First-principles data

LDA gives orthorhombic ordered Hf0.25Ti0.75Si2 (space group #38) ((100) biaxial strain, ε_∥ = -3%, ε_⊥ = 0) a N(E) within ~0.4 eV of E_F of 0.253 states/eV per atom.
GFN1-xTB (tight binding) predicts that TaMo3S5Se3 (space group Pm) (-1.5% uniaxial strain along [001]) has a N(E) within ~0.4 eV of E_F of 0.287 states/eV per atom, an E_strain of 1.279 meV/atom and a stress along the uniaxial loading direction (positive for tension) of -1.549 GPa.
GGA-PBEsol gives tetragonal NiMn (space group #123) (remark: doubtful) a N(E) within ~0.4 eV of E_F of 0.943 states/eV per atom.
LDA predicts that tetragonal CuGe2Zn3O6 (space group #99) (remark: doubtful) has a N(E) within ~0.4 eV of E_F of 0.161 states/eV per atom.
GGA-PBE predicts that orthorhombic In4Ga2As3Sb3 (space group #38) (under +2.25% shear between [100] and [010]) has a N(E) within ~0.4 eV of E_F of 0.326 states/eV per atom, an E_strain of 1.199 meV/atom and a stress in shear of 0.648 GPa.
GGA-PBEsol gives CoNi4Si10 (space group I4/m) (+2% biaxial strain in the (001) plane) a N(E) within ~0.4 eV of E_F of 0.242 states/eV per atom and an average in-plane stress (tensile positive) of 3.047 GPa.
GGA-PBE predicts that hexagonal ScTaSbP (space group #187) (ordered P-6m2 structure with 5% unlike-atom pairs) has a N(E) within ~0.4 eV of E_F of 0.448 states/eV per atom.
GGA-PBE predicts that a freestanding sheet of NiO has a N(E) within ~0.4 eV of E_F of 0.854 states/eV per atom, a spin polarisation near the Fermi level of -46.34 % and a maximum local spin moment of 0.920 Bohr magnetons.
rSCAN predicts that monoclinic CdMn2O3 (space group #12) (without spin polarization) has a N(E) within ~0.4 eV of E_F of 1.035 states/eV per atom.
r2SCAN+rVV10 gives hexagonal Mg14AlSb (space group #187) a N(E) within ~0.4 eV of E_F of 0.370 states/eV per atom.
revTPSS gives rhombohedral Ta6NbC7 (space group #166) (pressurized to 12 GPa) a N(E) within ~0.4 eV of E_F of 0.303 states/eV per atom.
GGA-PBEsol predicts that RhCo6 (space group Cmcm) has a N(E) within ~0.4 eV of E_F of 1.205 states/eV per atom, a spin polarisation near the Fermi level of -52.94 % and a maximum local spin moment of 1.762 Bohr magnetons.
r²SCAN predicts that monoclinic FeZnO2 (space group #12) (remark: not the ground state; doubtful) has a N(E) within ~0.4 eV of E_F of 0.407 states/eV per atom.
GGA-PBE gives rhombohedral IrNi3Si8 (space group #166) a N(E) within ~0.4 eV of E_F of 0.262 states/eV per atom.
r²SCAN predicts that rhombohedral Ti4Co7Ge3Si3 (space group #160) (pressurized to 8 GPa) has a N(E) within ~0.4 eV of E_F of 0.701 states/eV per atom.
r²SCAN predicts that β-pyrochlore RbOs2O6 has a N(E) within ~0.4 eV of E_F of 0.581 states/eV per atom.
LAK predicts that rhombohedral RuCo2NiSi8 (space group #160) ((10-10) biaxial strain, ε_∥ = +2%, ε_⊥ = 0) has a N(E) within ~0.4 eV of E_F of 0.313 states/eV per atom.
PBE+D4 predicts that monoclinic Sb7GaAs8 (space group #6) (at the lattice parameters of In7GaAs8) has a N(E) within ~0.4 eV of E_F of 0.372 states/eV per atom.
r²SCAN gives CaPb2 (space group P63/mmc) (on the lattice of CaIn2) a N(E) within ~0.4 eV of E_F of 0.422 states/eV per atom.
GGA-PBE gives monoclinic W2Nb2Se7Te (space group #6) a N(E) within ~0.4 eV of E_F of 0.456 states/eV per atom.
r²SCAN gives orthorhombic NbMo3Se8 (space group #25) a N(E) within ~0.4 eV of E_F of 0.257 states/eV per atom.
rev-vdW-DF2 gives monoclinic Ta2WMoS8 (space group #8) ((001) biaxial strain, ε_∥ = +2.4%, ε_⊥ = 0) a N(E) within ~0.4 eV of E_F of 0.389 states/eV per atom.
r²SCAN gives monoclinic Hf2CN (space group #10) a N(E) within ~0.4 eV of E_F of 0.212 states/eV per atom and a total-energy difference E − E(ordered Pm) of -5.799 meV/atom.
GGA-PBEsol predicts that Ga6As (space group R-3m) has a N(E) within ~0.4 eV of E_F of 0.310 states/eV per atom.
GGA-PBE predicts that orthorhombic Li2VSe2 (space group #42) has a N(E) within ~0.4 eV of E_F of 0.509 states/eV per atom, a spin polarisation near the Fermi level of 79.42 % and a maximum local spin moment of 2.415 Bohr magnetons.
r²SCAN gives trigonal In3Al3N4P2 (space group #156) a N(E) within ~0.4 eV of E_F of 0.064 states/eV per atom.
GGA-PBEsol predicts that Ni3Sb2PCl (space group C2) (-2% uniaxial strain along [001]) has a N(E) within ~0.4 eV of E_F of 0.521 states/eV per atom, an E_strain of 1.486 meV/atom and a stress along the uniaxial loading direction (positive for tension) of -1.442 GPa.
LDA gives hexagonal AlBP2 (space group #187) (at the lattice parameters of AlBAs2) a N(E) within ~0.4 eV of E_F of 0.395 states/eV per atom.
GGA-PBE predicts that orthorhombic Mn7FeNi8 (space group #69) (+1% uniaxial strain parallel to [100]) has a N(E) within ~0.4 eV of E_F of 0.829 states/eV per atom, a spin polarisation near the Fermi level of -51.05 %, a maximum local spin moment of 3.464 Bohr magnetons, an E_strain of 0.166 meV/atom and a stress along the uniaxial loading direction (positive for tension) of 0.384 GPa.
SCAN predicts that Ca3Au8 (space group Im-3m) (at 6 GPa) has a N(E) within ~0.4 eV of E_F of 0.386 states/eV per atom.
GGA-PBE gives monoclinic Co6HfZr2Si6 (space group #12) ((100) plane strained biaxially by +2%) a N(E) within ~0.4 eV of E_F of 0.658 states/eV per atom, an E_strain of 10.67 meV/atom and an average in-plane stress (tensile positive) of 5.868 GPa.
r²SCAN predicts that TaNbMo2Co8 (space group P3m1) (-1% uniaxial strain along [1-100]) has a N(E) within ~0.4 eV of E_F of 1.111 states/eV per atom, a spin polarisation near the Fermi level of -28.07 % and a maximum local spin moment of 1.852 Bohr magnetons.